DFT results

[r²SCAN] Ti3Ag (space group Pm-3m), -2% equibiaxial strain in (001): density of states within about 0.2 eV of the Fermi level = 1.645 states/eV per atom, mean Fermi velocity = 1.563 10⁵ m/s, largest spin moment on one atom = 0.003 μB
[PBE] SnGeSi4N8 (space group R3m): volume = 9.6 Å³/atom
[PBEsol] 4H-silicon carbide, -2% uniaxial strain parallel to [0001]: lattice constant a = 3.084 Å, lattice constant c = 9.875 Å, density = 3.274 g/cm³, mean distance to the nearest neighbour = 1.867 Å, shortest distance from Si to its first shell of neighbours = 1.865 Å, longest distance from Si to its first shell of neighbours = 1.881 Å [experiment: unstrained SiC (4-layer polytype, P63mc): density = 3.21 g/cm³ (ceramic, sintered, mixed 4H/6H, powder with 0.6 wt% O); unstrained SiC (4H, P63mc): a = 3.073, c = 10.115 Å]
[PET-MAD-S 1.6+D3(BJ) (machine-learned potential)] Ag4ClI3 (space group P3m1): lowest optical phonon at the zone centre (negative if imaginary) = 16.38 cm⁻¹
[HSE03] YLu3Ni4Sb4 (space group P-43m), at 6 gigapascals: theoretical smallest direct gap = 0.285 eV
[PBE] trichromium silicide (Cr3Si) (space group Pm-3n), +4.5% shear, axes [110] and [001]: density of states within about 0.2 eV of the Fermi level = 0.688 states/eV per atom
[PBE0@PBE] strontium lanthanum gallate (SrLaGaO4) (space group I4mm): theoretical band gap = 5.97 eV
[AM05+SOC] yttrium (Y) (space group Im-3m), at 6 gigapascals: density of states within about 0.2 eV of the Fermi level = 2.247 states/eV per atom, mean Fermi velocity = 2.936 10⁵ m/s
[r²SCAN] rock salt yttrium nitride (space group Fm-3m): density = 5.824 g/cm³, mean distance to the nearest neighbour = 2.448 Å, lattice constant a = 4.896 Å, mean distance from the Y site to its 6 nearest neighbours = 2.448 Å [experiment: density = 5.89 g/cm³ (X-ray density), a = 4.877 Å (NaCl type, 296 K)]
[PBE] Sn3STe2 (space group P-3m1), P-3m1-ordered, unlike-pair fraction 17%: formation energy = -0.31 eV/atom
[PBEsol+U] ilmenite-type manganese metastannate: theoretical smallest direct gap = 1.245 eV
[AM05] YSi2NbO8 (space group I-4), -3.6% equibiaxial strain in (001): theoretical band gap = 2.98 eV